MACE-MPA-0 (machine-learned potential) predicts that a neutral Ac-site vacancy (V(Ac)) in Ac1 K2 La1 S4 (P2/m, No. 10) (32-atom cell, from the pure elements) has a formation energy of 8.60 eV.